Relaxed structures from a DFT study of interstitial Na near the interface of amorphous HfO2 on amorphous In3GaZn2O8

They can include metastable forms and reference structures, such as a clean host or a free molecule. Learned potentials proposed many of the starting structures, and made any amorphous part.

A periodic cell (Ga10Hf40In30NaO160Zn20, charge +1), relaxed in HSE06:
261
Lattice="11 0 0 0 11 0 0 0 26.6804" pbc="T T T"
O 4.378 5.822 0.287
In 1.665 9.341 0.26
O 4.914 0.139 0.534
Na 7.016 6.939 0.537
Ga 0.797 4.086 0.733
O 3.36 8.278 0.678
O 10.491 5.478 0.898
In 9.631 1.827 0.967
Zn 4.884 1.951 1.134
O 0.28 7.868 1.164
O 7.116 4.965 1.368
O 7.501 9.69 1.442
In 9.716 9.404 1.789
In 4.668 9.559 1.834
O 0.522 2.675 1.949
O 1.939 5.083 1.907
O 0.736 10.272 1.926
In 3.647 6.534 2.048
Zn 7.187 0.475 2.188
O 8.739 7.447 2.275
In 1.744 1.034 2.37
In 8.854 5.244 2.382
Ga 0.703 6.451 2.364
O 9.231 0.401 2.491
O 3.472 2.195 2.513
Zn 5.932 4.086 2.508
O 6.266 2.195 2.653
O 9.105 3.177 2.827
O 5.251 7.711 2.83
Zn 7.084 8.362 2.791
O 3.095 10.443 3.012
O 2.09 7.343 3.219
Zn 2.987 3.893 3.306
O 4.596 5.07 3.427
O 5.811 10.586 3.482
O 10.565 5.792 3.656
Zn 4.345 0.87 3.832
In 1.552 9.214 3.754
O 10.339 9.14 3.94
Zn 7.713 2.42 4.017
In 10.942 3.499 4.039
O 0.655 1.323 4.29
O 7.888 5.631 4.298
In 9.912 0.144 4.535
In 9.273 7.353 4.566
In 5.638 6.545 4.723
O 7.226 8.162 4.744
O 1.838 3.977 4.81
O 7.975 0.681 4.986
In 6.586 9.987 5.388
O 3.478 1.268 5.478
O 7.033 3.101 5.733
O 9.767 3.675 5.697
O 3.755 6.889 5.709
O 1.822 9.247 5.795
Ga 8.059 4.659 5.899
In 1.532 1.151 6.258
In 2.56 5.236 6.29
O 6.281 5.54 6.383
O 4.72 9.682 6.36
O 10.655 0.052 6.512
O 9.826 7.889 6.491
Ga 3.321 8.452 6.578
Ga 4.225 0.386 6.931
Zn 5.48 3.572 6.926
Zn 0.236 9.154 6.949
In 7.606 1.431 7.014
O 7.439 10.352 7.232
O 5.541 1.544 7.411
O 3.811 4.241 7.537
O 8.763 5.289 7.507
O 0.971 5.523 7.513
In 10.549 3.966 7.702
O 2.698 0.276 7.907
O 0.85 2.26 7.917
Ga 9.12 7.034 7.926
O 9.082 2.3 8.098
Zn 6.359 6.04 8.212
O 2.839 8.085 8.311
In 10.31 0.569 8.573
O 7.519 7.559 8.736
O 6.316 4.065 8.823
O 0.445 9.739 8.836
Zn 1.447 6.725 9.011
In 7.012 9.647 9.113
O 10.376 7.023 9.278
Zn 5.409 1.306 9.44
Zn 2.115 1.938 9.371
In 2.58 9.779 9.538
In 4.296 4.456 9.59
O 4.994 10.379 9.581
O 7.281 1.252 9.713
O 9.023 10.04 9.742
In 8.01 3.363 9.766
O 10.03 4.231 9.807
O 3.973 2.442 9.892
O 5.267 6.401 9.853
O 2.647 5.66 10.259
Ga 10.475 8.794 10.259
O 10.425 1.194 10.52
O 2.295 0.443 10.736
O 1.287 8.035 10.71
Ga 9.789 5.904 10.78
In 6.998 7.046 11.01
In 3.772 7.185 11.127
In 8.518 0.581 11.243
O 1.645 2.965 11.189
O 8.001 5.259 11.164
O 6.615 9.057 11.166
O 9.149 7.658 11.331
Ga 5.137 10.12 11.547
In 10.606 3.026 11.585
O 3.538 9.142 11.555
O 8.508 2.697 11.77
Zn 0.748 0.378 11.857
In 3.552 1.916 11.925
O 4.043 4.071 12.091
In 2.024 4.786 12.111
O 10.789 9.687 12.091
O 5.413 0.881 12.21
O 10.865 5.233 12.17
O 5.394 6.751 12.548
In 1.313 8.322 12.785
Zn 8.05 4.207 12.907
O 8.045 10.694 13.01
In 9.117 8.8 13.088
O 10.826 1.523 13.157
O 2.591 6.598 13.172
Ga 4.972 5.095 13.263
O 2.614 1.004 13.557
O 5.199 9.859 13.662
O 6.39 4.095 13.787
O 10.694 7.493 13.865
O 1.237 3.941 13.951
Zn 5.872 8.054 13.972
O 7.727 7.735 14.088
Hf 6.366 0.417 14.193
Zn 3.374 10.367 14.324
O 9.191 4.608 14.419
Hf 10.971 5.584 14.372
Zn 9.798 0.75 14.699
Hf 1.199 2.039 14.678
O 2.228 8.771 14.659
O 4.322 5.3 15
O 5.219 1.93 15.084
Hf 3.142 6.996 15.335
O 8.085 0.455 15.372
O 0.504 10.97 15.387
Zn 8.292 6.711 15.559
O 10.455 2.457 15.659
O 4.897 7.982 15.663
Hf 5.832 3.899 15.759
O 1.49 5.923 15.818
O 2.485 2.387 16.215
O 5.879 10.769 16.17
O 10.011 5.954 16.259
O 3.133 10.723 16.281
O 7.493 2.808 16.375
Hf 9.259 3.871 16.437
O 6.967 5.444 16.387
Hf 1.382 9.743 16.652
Hf 4.357 1.214 16.83
O 7.651 7.939 17.051
Hf 5.827 8.939 17.183
Hf 7.796 0.921 17.298
O 4.69 3.404 17.341
O 2.513 7.832 17.269
O 10.813 8.298 17.364
O 0.148 4.12 17.596
Hf 0.654 6.426 17.633
O 9.484 10.689 17.646
Hf 2.026 3.318 17.892
O 9.263 2.083 18.224
O 8.637 4.65 18.229
O 5.958 1.275 18.308
Hf 7.084 6.024 18.347
Hf 9.052 8.814 18.317
O 5.323 7.391 18.412
O 4.514 9.898 18.513
O 7.238 10.03 18.509
O 1.304 10.671 18.462
O 3.378 1.899 18.661
O 2.203 5.184 18.694
O 0.915 2.133 19.107
Hf 10.501 0.569 19.202
Hf 3.623 8.148 19.341
Hf 5.256 2.997 19.423
Hf 10.067 3.675 19.423
O 5.995 4.823 19.362
O 10.704 5.877 19.498
O 8.37 7.19 19.481
O 1.51 7.718 19.725
O 10.024 9.493 19.981
Hf 5.917 10.703 20.016
Hf 2.518 0.681 20.061
O 6.847 2.441 20.489
Hf 1.555 5.772 20.601
O 3.643 6.58 20.631
O 4.536 1.05 20.699
O 9.851 1.938 20.678
O 2.739 9.714 20.706
O 8.753 4.503 20.755
O 5.107 9.039 20.895
O 0.659 0.188 20.983
O 0.511 3.987 21.021
O 4.318 3.687 21.141
Hf 9.331 6.349 21.112
Hf 0.724 9.082 21.146
O 7.345 10.655 21.377
O 2.323 1.92 21.698
O 0.138 6.974 21.866
Hf 7.501 3.474 21.972
Hf 0.339 2.13 22.052
O 8.062 7.605 22.078
Hf 4.438 5.495 22.176
O 6.45 5.206 22.414
O 2.304 5.612 22.499
Hf 4.167 2.159 22.634
Hf 3.916 9.155 22.552
Hf 8.227 9.514 22.633
O 1.971 8.572 22.774
O 10.236 9.397 22.778
O 4.237 0.053 23.08
O 8.916 5.383 23.11
O 6.222 2.345 23.24
O 8.944 2.583 23.22
O 4.775 7.361 23.261
O 4.105 4.091 23.642
O 0.595 0.659 23.714
Hf 1.401 6.866 23.731
O 0.471 3.21 23.803
Hf 7.341 6.581 23.797
O 7.311 8.64 24.256
O 8.629 10.886 24.255
O 3.221 1.85 24.523
Hf 9.785 4.142 24.481
Hf 7.561 1.679 24.628
Hf 10.529 10.239 24.663
O 0.005 5.871 24.826
O 3.708 9.215 24.757
O 6.154 0.206 24.945
O 2.815 6.308 25.029
O 5.893 5.919 25.085
Hf 4.118 0.12 25.216
O 0.609 8.473 25.211
Hf 1.202 1.84 25.282
O 8.048 3.51 25.369
O 8.49 6.405 25.536
Hf 4.486 7.448 25.512
Hf 3.769 4.384 25.58
Hf 7.321 9.9 26.025
O 10.797 0.555 26.192
O 10.581 3.131 26.209
Hf 10.202 7.104 26.209
O 9.322 9.092 26.243
O 2.318 0.24 26.297
O 2.127 3.512 26.262
Zn 6.666 4.454 26.26
O 5.155 3.188 26.393
O 5.846 8.605 26.496
O 7.926 1 26.647

A periodic cell (Ga10Hf40In30NaO160Zn20, charge +1), relaxed in HSE06:
261
Lattice="11 0 0 0 11 0 0 0 26.6804" pbc="T T T"
O 7.93 1.418 0.02
Zn 7.095 3.295 0.196
In 1.698 9.323 0.235
O 4.466 5.832 0.33
Na 6.758 6.351 0.257
O 5.008 0.055 0.573
Ga 0.899 4.115 0.698
O 3.388 8.278 0.709
O 10.572 5.448 0.933
In 9.768 1.83 1.012
Zn 4.906 1.852 1.238
O 0.323 7.875 1.171
O 7.521 9.731 1.441
O 7.21 4.675 1.47
O 8.736 7.307 1.705
In 9.729 9.409 1.748
O 0.645 2.648 1.889
O 1.987 5.089 1.948
In 4.715 9.516 1.895
O 0.738 10.257 1.911
In 1.892 0.981 2.036
In 3.666 6.527 2.062
Zn 7.224 0.437 2.306
In 8.937 5.241 2.394
Ga 0.74 6.473 2.376
O 9.265 0.394 2.481
Zn 7.178 8.112 2.514
O 3.528 2.179 2.569
O 6.373 2.198 2.636
Zn 5.944 4.077 2.713
O 5.307 7.671 2.839
O 9.244 3.169 2.866
O 3.107 10.43 2.976
O 2.129 7.365 3.237
Zn 2.994 3.874 3.312
O 4.594 5.079 3.503
O 5.78 10.614 3.516
O 10.561 5.927 3.674
In 1.54 9.241 3.714
Zn 4.268 0.807 3.906
O 10.293 9.09 3.881
Zn 7.814 2.433 4.017
In 0.02 3.379 4.065
O 0.685 1.287 4.294
O 7.927 5.657 4.276
In 9.954 0.117 4.52
O 7.343 8.19 4.543
In 5.668 6.591 4.729
In 9.325 7.349 4.683
O 1.855 4 4.815
O 8.015 0.676 4.958
In 6.632 9.947 5.327
O 3.494 1.285 5.545
O 7.056 3.118 5.709
O 9.799 3.691 5.684
O 3.782 6.912 5.708
O 1.822 9.284 5.762
Ga 8.092 4.67 5.889
In 1.542 1.09 6.263
In 2.588 5.257 6.286
O 4.748 9.676 6.329
O 6.343 5.593 6.37
O 10.648 0.022 6.52
O 9.847 7.926 6.568
Ga 3.323 8.478 6.554
Zn 5.511 3.563 6.925
Ga 4.266 0.368 6.965
In 7.626 1.408 6.98
Zn 0.289 9.158 6.991
O 7.439 10.325 7.192
O 5.576 1.548 7.417
O 3.862 4.281 7.524
O 8.805 5.296 7.492
O 0.994 5.511 7.511
In 10.573 3.953 7.697
O 2.723 0.234 7.918
O 0.86 2.23 7.916
Ga 9.131 7.027 7.972
O 9.085 2.292 8.075
Zn 6.348 6.043 8.216
O 2.81 8.092 8.273
In 10.311 0.566 8.576
O 7.522 7.551 8.748
O 6.334 4.069 8.814
O 0.461 9.747 8.865
Zn 1.46 6.714 9.011
In 7.027 9.648 9.099
O 10.399 7.011 9.303
Zn 2.118 1.921 9.375
Zn 5.432 1.315 9.454
In 4.305 4.453 9.592
In 2.593 9.762 9.553
O 5.023 10.382 9.562
O 7.303 1.237 9.71
O 9.03 10.032 9.732
In 8.023 3.349 9.755
O 10.032 4.22 9.802
O 3.98 2.439 9.884
O 5.264 6.399 9.859
O 2.649 5.648 10.257
Ga 10.484 8.792 10.271
O 10.426 1.188 10.522
O 2.305 0.436 10.742
O 1.312 8.035 10.717
Ga 9.787 5.892 10.79
In 6.997 7.044 11.019
O 1.646 2.954 11.186
O 7.999 5.253 11.164
In 3.765 7.169 11.153
O 6.637 9.061 11.164
In 8.525 0.57 11.252
O 9.149 7.65 11.334
O 3.568 9.14 11.529
Ga 5.158 10.117 11.539
In 10.606 3.016 11.594
O 8.506 2.69 11.765
Zn 0.754 0.369 11.858
In 3.553 1.907 11.925
O 4.047 4.064 12.087
In 2.024 4.771 12.111
O 10.784 9.678 12.087
O 5.419 0.878 12.203
O 10.867 5.221 12.168
O 5.398 6.746 12.557
In 1.3 8.309 12.792
Zn 8.033 4.191 12.904
O 8.05 10.69 13.021
In 9.108 8.791 13.091
O 10.817 1.504 13.155
O 2.594 6.589 13.157
Ga 4.967 5.089 13.268
O 2.609 0.993 13.555
O 5.198 9.857 13.664
O 6.379 4.083 13.796
O 1.228 3.922 13.944
O 10.683 7.479 13.859
Zn 5.864 8.052 13.988
O 7.719 7.728 14.091
Hf 6.355 0.418 14.204
Zn 3.369 10.36 14.329
O 9.187 4.581 14.409
Hf 10.96 5.567 14.367
O 2.226 8.762 14.645
Zn 9.788 0.727 14.704
Hf 1.187 2.022 14.679
O 4.306 5.297 14.999
O 5.2 1.924 15.089
Hf 3.126 6.995 15.341
O 8.067 0.462 15.378
O 0.491 10.946 15.387
Zn 8.279 6.714 15.57
O 10.446 2.439 15.655
O 4.881 7.98 15.674
Hf 5.809 3.9 15.769
O 1.478 5.905 15.805
O 2.466 2.368 16.217
O 9.998 5.948 16.241
O 5.866 10.768 16.18
O 3.12 10.709 16.287
O 7.469 2.812 16.381
Hf 9.247 3.855 16.425
O 6.936 5.454 16.381
Hf 1.37 9.732 16.671
Hf 4.334 1.211 16.836
O 7.631 7.942 17.06
O 2.47 7.822 17.25
Hf 5.803 8.94 17.199
Hf 7.769 0.924 17.304
O 4.645 3.402 17.337
O 10.79 8.292 17.376
O 0.141 4.121 17.579
Hf 0.64 6.417 17.623
O 9.453 10.691 17.653
Hf 2.021 3.324 17.888
O 9.248 2.095 18.203
O 8.637 4.669 18.201
O 5.929 1.277 18.316
Hf 7.078 6.024 18.343
Hf 9.033 8.815 18.331
O 5.306 7.394 18.431
O 4.492 9.898 18.529
O 7.211 10.032 18.526
O 1.278 10.677 18.468
O 3.356 1.898 18.669
O 2.178 5.187 18.697
O 0.897 2.146 19.107
Hf 10.476 0.579 19.199
O 5.982 4.808 19.323
Hf 5.224 3.005 19.432
Hf 10.059 3.689 19.405
Hf 3.635 8.145 19.404
O 10.697 5.891 19.494
O 8.346 7.199 19.495
O 1.524 7.735 19.763
O 10.004 9.497 19.987
Hf 5.887 10.708 20.025
Hf 2.475 0.701 20.072
O 6.817 2.436 20.489
Hf 1.541 5.782 20.621
O 3.633 6.533 20.636
O 4.497 1.042 20.715
O 9.814 1.956 20.652
O 8.715 4.513 20.701
O 2.695 9.746 20.75
O 5.042 9.041 20.903
O 0.609 0.206 20.99
O 0.475 3.996 21.027
O 4.285 3.7 21.145
Hf 9.315 6.347 21.115
Hf 0.69 9.087 21.171
O 7.301 10.617 21.407
O 2.286 1.92 21.718
O 0.116 6.988 21.871
Hf 7.509 3.48 21.951
Hf 0.279 2.142 22.057
O 8.036 7.575 22.113
Hf 4.397 5.505 22.237
O 6.421 5.194 22.374
O 2.266 5.63 22.536
Hf 4.141 2.158 22.628
Hf 3.844 9.226 22.568
Hf 8.183 9.479 22.664
O 1.906 8.618 22.834
O 10.194 9.404 22.794
O 8.906 5.341 23.048
O 4.311 0.075 23.14
O 6.23 2.313 23.207
O 8.989 2.549 23.168
O 4.603 7.449 23.234
O 0.585 0.683 23.73
O 4.087 4.046 23.651
O 0.47 3.248 23.794
Hf 7.301 6.501 23.811
Hf 1.372 6.879 23.791
O 7.224 8.592 24.265
O 8.604 10.856 24.295
Hf 7.591 1.677 24.545
O 3.173 1.804 24.509
Hf 9.777 4.193 24.481
Hf 10.524 10.247 24.668
O 5.687 5.927 24.911
O 10.951 5.923 24.879
O 3.651 9.309 24.86
O 6.195 0.21 25.031
O 2.781 6.336 25.097
O 7.976 3.593 25.191
Hf 4.153 0.19 25.282
Hf 1.205 1.924 25.253
O 0.583 8.507 25.259
O 8.457 6.352 25.479
Hf 4.425 7.481 25.487
Hf 3.995 4.403 25.617
Hf 7.254 9.767 26.024
O 10.836 0.573 26.195
O 10.614 3.177 26.195
O 2.233 3.579 26.221
O 9.297 9.127 26.225
Hf 10.081 7.108 26.323
O 5.191 3.015 26.423
O 2.388 0.378 26.541
O 5.908 8.429 26.561

A periodic cell (Ga10Hf40In30NaO160Zn20, net moment 1 μB), relaxed in HSE06:
261
Lattice="11 0 0 0 11 0 0 0 26.6804" pbc="T T T"
O 4.376 5.801 0.275
In 1.671 9.324 0.269
O 4.861 0.123 0.52
Na 7.008 6.937 0.561
Ga 0.793 4.074 0.733
O 3.374 8.263 0.665
O 10.486 5.469 0.889
In 9.634 1.815 0.965
Zn 4.876 1.938 1.116
O 0.29 7.851 1.154
O 7.104 4.95 1.371
O 7.503 9.682 1.425
In 9.74 9.396 1.799
In 4.661 9.553 1.847
O 0.511 2.658 1.936
O 1.937 5.071 1.91
O 0.755 10.262 1.921
In 3.66 6.514 2.043
Zn 7.205 0.45 2.213
O 8.747 7.449 2.268
In 1.732 1.025 2.424
In 8.852 5.244 2.376
Ga 0.714 6.45 2.367
O 9.239 0.387 2.494
O 3.463 2.194 2.496
Zn 5.933 4.064 2.525
O 6.241 2.161 2.662
O 9.096 3.175 2.824
O 5.265 7.695 2.815
Zn 7.095 8.375 2.805
O 3.105 10.435 3.054
O 2.111 7.332 3.219
Zn 2.979 3.881 3.32
O 4.59 5.056 3.434
O 5.828 10.558 3.485
O 10.575 5.783 3.655
Zn 4.396 0.9 3.806
In 1.598 9.19 3.833
Zn 7.719 2.398 4.009
In 10.926 3.51 4.041
O 10.385 9.125 3.955
O 0.641 1.354 4.306
O 7.894 5.629 4.292
In 9.932 0.122 4.558
In 9.29 7.35 4.576
In 5.647 6.532 4.722
O 1.838 3.934 4.845
O 7.234 8.146 4.758
O 7.99 0.667 4.991
O 3.501 1.294 5.447
In 6.603 9.971 5.41
O 7.042 3.086 5.72
O 9.771 3.704 5.721
O 3.795 6.86 5.787
Ga 8.059 4.655 5.89
O 1.865 9.119 5.889
In 1.547 1.287 6.254
In 2.567 5.214 6.307
O 6.278 5.495 6.373
O 4.737 9.676 6.407
O 10.712 0.075 6.54
O 9.829 7.928 6.501
Ga 3.385 8.408 6.683
Ga 4.232 0.403 6.89
Zn 5.478 3.559 6.906
In 7.62 1.433 7.005
Zn 0.252 9.174 6.97
O 7.465 10.357 7.253
O 5.553 1.537 7.421
O 3.799 4.184 7.549
O 8.734 5.329 7.51
O 0.97 5.552 7.517
In 10.525 4.003 7.723
O 2.703 0.346 7.871
O 0.85 2.324 7.942
Ga 9.108 7.081 7.926
O 9.076 2.301 8.123
Zn 6.468 5.997 8.193
O 2.988 8.084 8.492
In 10.329 0.576 8.588
O 7.518 7.593 8.746
O 6.343 4.019 8.82
O 0.503 9.735 8.877
Zn 1.38 6.695 9.045
In 7.03 9.687 9.138
O 10.352 7.034 9.283
Zn 5.409 1.306 9.438
Zn 2.093 2.049 9.412
In 2.614 9.936 9.491
In 4.34 4.434 9.586
O 4.937 10.389 9.607
O 7.278 1.189 9.748
In 8.019 3.334 9.79
O 10.018 4.248 9.825
O 5.335 6.36 9.783
O 9.063 10.042 9.758
O 3.985 2.443 9.921
O 2.686 5.651 10.227
Ga 10.498 8.788 10.287
O 10.439 1.227 10.53
In 3.771 7.359 10.667
O 2.284 0.514 10.754
Ga 9.773 5.921 10.797
O 1.25 7.911 10.757
In 6.981 7.058 11.047
O 6.566 9.064 11.147
O 1.642 3.019 11.193
O 7.986 5.272 11.178
In 8.556 0.58 11.269
O 9.134 7.671 11.344
In 10.613 3.056 11.63
O 3.478 9.148 11.56
Ga 5.097 10.13 11.575
O 8.509 2.701 11.793
Zn 0.746 0.383 11.874
In 3.552 1.947 11.957
O 4.031 4.076 12.11
In 2.04 4.846 12.095
O 10.814 9.682 12.09
O 5.404 0.891 12.229
O 10.864 5.255 12.174
O 5.248 6.806 12.464
In 1.335 8.315 12.801
Zn 8.088 4.243 12.924
O 8.039 10.669 13.012
In 9.116 8.791 13.109
O 10.806 1.515 13.168
Ga 4.971 5.15 13.223
O 2.262 6.485 13.433
O 2.603 1.001 13.564
O 5.177 9.859 13.648
O 6.402 4.166 13.757
O 1.218 3.908 13.936
O 10.664 7.553 13.924
Zn 5.811 8.032 13.932
O 7.673 7.684 14.019
Hf 6.36 0.412 14.187
Zn 3.368 10.37 14.345
O 9.258 4.642 14.409
Hf 0.07 5.639 14.381
Zn 9.795 0.742 14.722
Hf 1.19 2.045 14.682
O 2.237 8.775 14.691
O 4.338 5.321 14.979
O 5.234 1.949 15.058
O 8.075 0.444 15.372
Hf 3.114 6.966 15.371
O 0.494 10.959 15.388
Zn 8.311 6.718 15.513
O 4.879 7.983 15.65
O 10.449 2.442 15.683
Hf 5.849 3.917 15.723
O 1.523 5.839 15.936
O 5.848 10.772 16.147
O 2.489 2.413 16.206
O 7.515 2.821 16.342
O 10.036 5.983 16.26
O 3.119 10.756 16.293
Hf 9.277 3.902 16.412
O 6.991 5.45 16.363
Hf 1.38 9.745 16.648
Hf 4.357 1.248 16.81
O 7.652 7.95 17.019
Hf 5.817 8.939 17.159
Hf 7.797 0.94 17.293
O 4.721 3.413 17.315
O 2.51 7.839 17.295
O 10.812 8.313 17.369
O 0.122 4.113 17.613
O 9.482 10.695 17.636
Hf 0.639 6.441 17.676
Hf 1.999 3.329 17.886
O 9.241 2.072 18.249
O 8.63 4.647 18.215
O 5.954 1.283 18.288
Hf 7.088 6.027 18.324
Hf 9.039 8.822 18.303
O 5.321 7.389 18.391
O 4.512 9.889 18.504
O 7.231 10.036 18.488
O 1.299 10.671 18.461
O 3.374 1.923 18.648
O 2.196 5.168 18.723
O 0.906 2.127 19.102
Hf 10.493 0.563 19.204
O 5.992 4.834 19.346
Hf 3.614 8.142 19.324
Hf 5.256 3.008 19.407
Hf 10.046 3.666 19.425
O 10.69 5.867 19.509
O 8.369 7.191 19.462
O 1.49 7.702 19.716
Hf 2.516 0.681 20.041
O 10.014 9.494 19.974
Hf 5.912 10.697 20.001
O 6.841 2.447 20.477
Hf 1.545 5.76 20.616
O 3.636 6.588 20.631
O 4.532 1.045 20.678
O 9.845 1.927 20.684
O 8.736 4.503 20.748
O 2.737 9.704 20.685
O 5.112 9.036 20.883
O 0.662 0.18 20.976
O 0.497 3.98 21.022
O 4.318 3.686 21.128
Hf 9.321 6.346 21.11
Hf 0.721 9.077 21.138
O 7.345 10.652 21.359
O 2.322 1.917 21.681
O 0.13 6.966 21.868
Hf 0.338 2.119 22.05
Hf 7.494 3.467 21.972
O 8.052 7.605 22.061
Hf 4.438 5.493 22.169
O 6.448 5.198 22.406
O 2.303 5.607 22.501
Hf 3.92 9.141 22.536
Hf 4.165 2.153 22.62
Hf 8.233 9.514 22.617
O 1.973 8.561 22.757
O 10.241 9.392 22.767
O 4.232 0.043 23.057
O 8.912 5.384 23.103
O 6.218 2.331 23.227
O 8.942 2.58 23.214
O 4.791 7.349 23.245
O 4.106 4.085 23.627
O 0.585 0.658 23.698
Hf 1.397 6.865 23.735
O 0.472 3.207 23.792
Hf 7.335 6.581 23.793
O 7.324 8.638 24.237
O 8.634 10.883 24.241
O 3.225 1.849 24.508
Hf 9.784 4.134 24.475
Hf 7.559 1.669 24.627
O 3.724 9.195 24.728
Hf 10.534 10.231 24.662
O 10.998 5.864 24.819
O 6.154 0.195 24.94
O 2.816 6.298 25.017
O 5.891 5.907 25.074
Hf 4.11 0.105 25.193
O 0.611 8.457 25.199
Hf 1.196 1.832 25.272
O 8.038 3.511 25.352
O 8.48 6.406 25.534
Hf 4.49 7.436 25.507
Hf 3.769 4.366 25.569
Hf 7.331 9.89 26.015
O 2.288 0.193 26.208
O 10.782 0.558 26.175
O 10.578 3.128 26.194
Hf 10.197 7.097 26.205
O 9.332 9.087 26.228
O 2.124 3.502 26.254
Zn 6.663 4.449 26.262
O 5.159 3.168 26.369
O 5.861 8.59 26.463
O 7.926 0.997 26.631
